Calculated properties

bilayer of α-In2Se3-type Al2Se3 (fourfold side up) on α-In2Se3-type Al2Se3 (fourfold side down) sliding from AbBcA BaCcB to AbBcA CbAaC stacking, stacking listed bottom to top, anions in uppercase / DFT (LDA) (remark: not checked against measurements) / energy of a shear domain wall (Frenkel-Kontorova model) 0.729 eV/nm / energy of a tensile domain wall (Frenkel-Kontorova model) 1.239 eV/nm / width of a tensile domain wall (Frenkel-Kontorova model) 7.89 nm